Calculated properties

PBEsol on HSE06 geometries run on rutile SnO2 (P42/mnm), Ga on Sn's site next to Nb on Sn's site, charge +1, spin 1/2, about Cs symmetry, nucleus: Sn with 6 O at 2.05 to 2.09 Å, 4.72 Å from the atom with the most spin, mean of 2 alike finished: net spin on the atom (in its Voronoi cell) = -0.001 electrons
ωB97M-V/SMD//B3LYP-D4 with 12 explicit outer waters run on the aqueous half-reaction [TiF(OH)3(H2O)2] + H⁺ + e⁻ ⇌ [TiF(OH)2(H2O)3] (remark: the method's mean absolute error on like measurements is 0.19 V) finished: standard reduction potential vs SHE = 0.05 V
r²SCAN run on amorphous ternary oxide containing gallium and zinc in a mole ratio of 1 to 1, Ga atom (bonded to 4 O; to 5 O without the defect; 1.92 Å from the defect) at an O vacancy (charge +2; the missing O was bonded to 2 Ga and 2 Zn; nearest metals Ga at 1.9 Å, Zn at 2.2 Å, Zn at 2.3 Å, Ga at 3.3 Å and Zn at 3.6 Å) (remark: such values missed their lab check; a learned potential made the glass; includes a lasting rearrangement of the glass) finished: quadrupole coupling C_Q of ⁷¹Ga = -19.7 MHz, field-gradient asymmetry η = 0.79
HSE06 run on GaN, beryllium–vacancy defect pair (Be_{Ga}–Va_{N}), charge +1, spin 1/2, about C3v symmetry, nucleus: Ga with 3 N at 1.90 to 1.91 Å, with the most spin, mean of 3 alike (remark: this charge is never the stable one) finished: quadrupole coupling eQVzz/h of ⁶⁹Ga = 77.0 MHz, field-gradient asymmetry η = 0.05, net spin on the atom (in its Voronoi cell) = 0.194 electrons, net s spin on the atom (in its PAW sphere) = 0.010 electrons, net p spin on the atom (in its PAW sphere) = 0.051 electrons, net d spin on the atom (in its PAW sphere) = 0.008 electrons
r²SCAN run on VN (P-6m2), Bi on V's site (remark: not checked against measurements) finished: solution energy (against bulk Bi and bulk V) = 9.87 eV
LC-ωPBE-D3(BJ)/SMD//B3LYP-D4 run on aqueous oxidation of the Si-P bond of SiH2(OH)-PH2 (a cluster model of phosphorus-doped silicon) by H2SO5, 3 additional explicit solvent waters, etchant standard state 1 mol/L, etchant pieces together from the start, non-lowest alternative, multistep oxidation (remark: this method missed its lab check) finished: Gibbs energy barrier at 25 °C (largest rise from the reactants or any minimum reached first) = 103.4 kJ/mol
r²SCAN on r²SCAN+rVV10 geometries run on Ru(0001), with a quarter layer of O in hcp hollows (2×2), intact adsorbed SiH2(NEt2)2, coverage 0.57 per nm² (remark: partly dissociated, with a bond stretched by over 18%; at best metastable, as a reacted form is lower; a bond of the surface opens) finished: work function with the adsorbate = 4.13 eV
ωB97M-V/SMD//B3LYP-D4 run on HO2⁻-mediated cleavage of the Si-N bond of the silicon nitride cluster model Si(NH2)F2-N(SiH3)2 in water, the O-O bond of HO2⁻ staying intact, microsolvated by 3 extra waters, 1 mol/L etchant, associative route (remark: this method missed its lab check) finished: electronic energy of the reactant complex relative to the separated reactants = -31.2 kJ/mol, electronic energy of the first intermediate relative to the separated reactants (adduct) = -108.2 kJ/mol, electronic energy of the second transition state relative to the separated reactants (2 H transfers) = -62.2 kJ/mol, electronic energy of the second intermediate relative to the separated reactants (adduct) = -80.9 kJ/mol, electronic energy of the third intermediate relative to the separated reactants (adduct) = -76.2 kJ/mol, electronic energy of the fourth transition state relative to the separated reactants (2 H transfers) = -72.5 kJ/mol
rev-vdW-DF2 run on Ni(PF3)4_ad on the NiSi(111) facet terminated by both Ni and Si and already bearing PF3 at a surface density of 1.9 nm⁻², 1.54 nm² of surface per periodic cell finished: net Bader charge on the adsorbate = -0.10 e, work function change on adsorption = -0.07 eV, highest harmonic wavenumber of the adsorbate = 895 cm-1
PBEsol on r²SCAN geometries run on ScAl (Pm-3m), vacancy-mediated migration of potassium, replacing aluminum, with an aluminum-site vacancy as its partner (remark: not checked against measurements) finished: solute-vacancy binding energy (positive if they attract) = 0.50 eV
r²SCAN run on amorphous In-Ga-Zn oxide (In:Ga:Zn = 3:2:1), Zn atom (bonded to 5 O; 3.75 Å from the defect) at an O vacancy (charge 0; the missing O was bonded to 1 In, 1 Ga and 2 Zn; nearest metals Ga at 1.7 Å, Zn at 2.0 Å, In at 2.4 Å, Zn at 2.5 Å and Ga at 3.2 Å) (remark: not checked against measurements; a learned potential made the glass; with the core hole its sign may differ) finished: initial-state Zn 1s binding-energy shift (relative to its element's mean in the defect-free film) = -0.04 eV, initial-state Zn 1s binding-energy shift (relative to the same atom without the defect) = 0.01 eV
PBEsol run on single Ag adatom at a close-packed step on vicinal Al(100) (remark: the same calculation in r2SCAN+rVV10 missed its lab check on barriers) finished: hopping barrier on the upper terrace = 0.640 eV, hopping barrier along the step's foot = 0.408 eV, barrier for descending the step by a hop, from its upper edge = 0.751 eV, Ehrlich-Schwoebel barrier by a hop (descent saddle less terrace saddle) = 0.109 eV, barrier for descending the step by exchange, from its upper edge = 0.616 eV, Ehrlich-Schwoebel barrier by exchange (descent saddle less terrace saddle) = -0.026 eV